- CsNaMg₂Sb₂ (P3̄m1): r2SCAN density 3.809 g/cm³, mean distance to the nearest neighbour 3.122 Å, lattice constant a 4.927 Å, lattice constant c 9.288 Å, mean distance from the Mg site to its 7 nearest neighbours 3.010 Å
- LiRuCl₆ (R3̄): r2SCAN (remark: not the ground state) density 2.950 g/cm³, mean distance to the nearest neighbour 2.344 Å, lattice constant a 6.122 Å, lattice constant c 16.68 Å, mean distance from the Cl site to its 2 nearest neighbours 2.448 Å
- V₂Ru (P3̄m1): r2SCAN density 8.518 g/cm³, mean distance to the nearest neighbour 2.555 Å, lattice constant a 4.210 Å, lattice constant c 5.154 Å, mean distance from the V site to its 14 nearest neighbours 2.748 Å
- WSn₃S₃Se₅ (P3m1): r2SCAN+rVV10 density 6.018 g/cm³, mean distance to the nearest neighbour 2.601 Å, lattice constant a 3.667 Å, lattice constant c 24.43 Å, mean distance from the W site to its 6 nearest neighbours 2.543 Å
- CoCu (Amm2): PBEsol (remark: doubtful) density 9.362 g/cm³, mean distance to the nearest neighbour 2.453 Å, mean distance from the Cu site to its 12 nearest neighbours 2.489 Å
- Sc₂MnIr₂Sn (P3̄m1): r2SCAN density 10.39 g/cm³, mean distance to the nearest neighbour 2.751 Å, lattice constant a 4.613 Å, lattice constant c 5.621 Å, mean distance from the Ir site to its 14 nearest neighbours 3.035 Å
- CsCl-type KH (Pm3̄m), -2.4% biaxial strain parallel to (001): r2SCAN density 1.839 g/cm³, mean distance to the nearest neighbour 2.866 Å, shortest distance from H to its first shell of neighbours 2.866 Å, longest distance from H to its first shell of neighbours 2.866 Å, strain normal to the (001) plane -0.248 % [expt.: unstrained KH (Fm-3m): density 1.43 g/cm³ (298 K)]
- In₅N₂P₃ (R3m): r2SCAN density 5.390 g/cm³, mean distance to the nearest neighbour 2.339 Å, lattice constant a 3.917 Å, lattice constant c 48.35 Å, mean distance from the In site to its first shell of neighbours 2.399 Å
- Zr₂AgIn (Pmmm): r2SCAN density 8.067 g/cm³, mean distance to the nearest neighbour 2.948 Å, lattice constant a 3.245 Å, lattice constant b 4.326 Å, lattice constant c 5.941 Å, mean distance from the Ag site to its 12 nearest neighbours 3.085 Å
- La₃ZnSn₂ (P4/mmm): PBEsol density 7.232 g/cm³, mean distance to the nearest neighbour 3.297 Å, lattice constant a 3.566 Å, lattice constant c 12.99 Å, mean distance from the Sn site to its 14 nearest neighbours 3.574 Å
- SrBO₃ (P1): r2SCAN density 3.558 g/cm³, mean distance to the nearest neighbour 1.592 Å, lattice constant a 3.735 Å, lattice constant b 5.139 Å, lattice constant c 7.663 Å, mean distance from the Sr site to its first shell of neighbours 2.596 Å
- CuAgCdSnS4 (I-4): r2SCAN density 4.836 g/cm³, mean distance to the nearest neighbour 2.377 Å, lattice constant a 5.720 Å, lattice constant c 11.14 Å, mean distance from Cu to its 4 nearest neighbours 2.295 Å, mean distance from Ag to its 4 nearest neighbours 2.547 Å
- ordered WS₁.₂Se₀.₈ (Cm): r2SCAN+D3(BJ) density 8.287 g/cm³, mean distance to the nearest neighbour 2.433 Å, lattice constant a 12.89 Å, lattice constant b 3.221 Å, lattice constant c 14.46 Å, β of the conventional cell 107.6 °
- Ba2Au3Pb (Pmm2): PBEsol density 10.38 g/cm³, mean distance to the nearest neighbour 2.995 Å, lattice constant a 4.112 Å, lattice constant b 4.927 Å, lattice constant c 8.471 Å, mean distance from the Pb site to its 3 nearest neighbours 2.837 Å
- CaPt₃P (P4mm): PBEsol density 12.71 g/cm³, mean distance to the nearest neighbour 2.407 Å, lattice constant a 3.982 Å, lattice constant c 5.408 Å, mean distance from the Ca site to its 16 nearest neighbours 3.199 Å
- half-Heusler ZrIrAs: r2SCAN density 10.35 g/cm³, mean distance to the nearest neighbour 2.653 Å, lattice constant a 6.126 Å, mean distance from the As site to its 4 nearest neighbours 2.653 Å
- NiAs₂ (C2/c): r2SCAN density 6.540 g/cm³, mean distance to the nearest neighbour 2.296 Å, lattice constant a 6.782 Å, lattice constant b 5.919 Å, lattice constant c 5.943 Å, β of the conventional cell 117.4 ° [expt.: NiAs2 (marcasite, Pnnm): density 7.09 g/cm³ (from X-ray cell)]
- WVC₂ (Pmm2): r2SCAN density 10.91 g/cm³, mean distance to the nearest neighbour 2.148 Å, lattice constant a 2.761 Å, lattice constant b 2.870 Å, lattice constant c 4.968 Å, mean distance from the V site to its 6 nearest neighbours 2.143 Å
- AgGeSb (P2₁3): r2SCAN density 7.289 g/cm³, mean distance to the nearest neighbour 2.668 Å, lattice constant a 6.507 Å, mean distance from the Ag site to its 6 nearest neighbours 2.715 Å
- AgRhS₂ (P3̄m1): r2SCAN density 6.633 g/cm³, mean distance to the nearest neighbour 2.500 Å, lattice constant a 3.595 Å, lattice constant c 6.150 Å, mean distance from the Ag site to its 8 nearest neighbours 2.860 Å
- Ca₂Zn₃STe₄ (R3m): r2SCAN density 4.293 g/cm³, mean distance to the nearest neighbour 2.675 Å, lattice constant a 4.421 Å, lattice constant c 56.12 Å, mean distance from the Ca site to its 4 nearest neighbours 2.854 Å
- PbPtS₂Se₂ (Imm2): r2SCAN density 6.754 g/cm³, mean distance to the nearest neighbour 2.493 Å, lattice constant a 7.326 Å, lattice constant b 7.874 Å, lattice constant c 10.64 Å, mean distance from the Pb site to its 6 nearest neighbours 2.752 Å
- Au₅Pb (R32): PBEsol density 17.80 g/cm³, mean distance to the nearest neighbour 2.883 Å, lattice constant a 5.149 Å, lattice constant c 14.53 Å, mean distance from the Au site to its 12 nearest neighbours 2.971 Å
- YSc₃C₂Te₂ (P3m1): PBEsol density 5.619 g/cm³, mean distance to the nearest neighbour 2.525 Å, lattice constant a 3.590 Å, lattice constant c 13.32 Å, mean distance from the Te site to its 6 nearest neighbours 2.969 Å